Computed values

| Formula | Case | Functional | Remark | Result |
|---|---|---|---|---|
| amorphous Ga-Zn oxide (Ga:Zn = 1:1) | Zn atom (bonded to 4 O; 2.75 Å from the defect) at interstitial H (charge +1; as a hydroxyl; nearest metals Ga at 2.4 Å, Ga at 2.5 Å, Ga at 2.5 Å, Zn at 2.6 Å and Zn at 2.7 Å) | LAK on r²SCAN geometries | such values missed their lab check; a learned potential made the glass | ⁶⁷Zn quadrupole coupling constant (C_Q) -11.0 MHz |
| gaseous RuCl(OH) | name: chloro(hydroxo)ruthenium | binary-encounter-Bethe (BEB) theory on Hartree-Fock orbitals with an ωB97M-V threshold | not checked against measurements; Hartree-Fock's electronic state may differ from DFT's | total electron impact ionisation cross-section at 70 eV 9.42 Å²; total electron impact ionisation cross-section at 100 eV 9.36 Å²; total electron impact ionisation cross-section at 200 eV 7.71 Å²; total electron impact ionisation cross-section at 500 eV 4.68 Å²; total electron impact ionisation cross-section at 1000 eV 2.88 Å² |
| dissociation of adsorbed SiH3Br into adsorbed SiH3 and Br on the Si-terminated (111) surface of C54-phase TiSi2 with 17.6 preadsorbed Si atoms per nm² | surface cell area 1.36 nm² | harmonic transition-state theory on rev-vdW-DF2 | this method missed its lab check on clean surfaces' barriers; the surface itself rearranges; the layer rearranges into a lower form than its reference; the layer has a lower arrangement that the search missed; counts from the reactant's rearranged layer; the search may have missed a lower arrangement of the layer | log10(k_1/s⁻¹), forward step, T = 200 °C 8.6; log10(k_1/s⁻¹), forward step, T = 300 °C 9.1; log10(k_1/s⁻¹), forward step, T = 400 °C 9.5; log10 of the backward rate constant in site⁻¹ s⁻¹ at 300 °C and unit coverages -4.5 |
| bare Mo(110) | reaction MoO2(acac)2 → C10H13MoO6* + H* (by C-H scission; MoO2(acac)2 = bis(acetylacetonato)dioxomolybdenum) at a full inhibitor layer of bis(dimethylamino)dimethylsilane (bound by SiMe2(NMe2)2 → SiC6H17N2* + ½ H2; 2.0 per nm²), less one molecule per cell,, 1.54 nm² cell | r²SCAN+rVV10 | - | atoms-in-molecules (AIM) charge of the reacting Mo atom at the transition state 0.23 e; atoms-in-molecules (AIM) charge of the reacting C atom at the transition state -0.22 e; atoms-in-molecules (AIM) charge of the reacting H atom at the transition state -0.19 e |
| InGaZnO4 in a low-density amorphous state at 4.75 g/cm³ | In atom (bonded to 5 O at 2.09 to 2.31 Å), pristine, quenched model 2 | r²SCAN with semicore states | such values missed their lab check, which had only other elements; a learned potential made the glass | ¹¹⁵In nuclear quadrupole coupling constant (C_Q) -170 MHz |
| surface reaction CH2NH* → CHNH* + H* on the Si-terminated MnP-type RhSi(011) surface (axes b < a < c) | - | rev-vdW-DF2 | not checked against measurements | ΔE_rxn (species adsorbed separately) 0.08 eV |
| freestanding nanosheet of polar Pmn2_1-phase HfO2 with (101) faces and 2 cation layers | surfaces labeled by the direction of P in the as-cut film, nothing adsorbed, axes of the 3.4 × 5.1 × 3.8 Å cell | r²SCAN+rVV10 | not checked against measurements; the film left that phase as it relaxed, and what it became depends on the search | excess stress per surface in the direction of the 5.09 Å cell edge (positive values tensile) 1.06 N/m; excess in-plane normal force per unit width per face perpendicular to the 5.09 Å cell edge (positive in tension) 1.23 N/m; magnitude of the excess stress σ_xy per face (x along the 5.09 Å cell edge) 5.13 N/m |
| monoclinic P21/c ZrO2 with 6.25% cation-site Sr doping and 3.12% of O sites vacant for charge compensation | film constrained in plane to the (001) net of the polar phase, biaxially strained by -2%, own lowest-energy orientation, alloy modeled by one Zr30Sr2O62 SQS | PBEsol | not checked against measurements | calculated bandgap (counting any defect levels) 3.42 eV |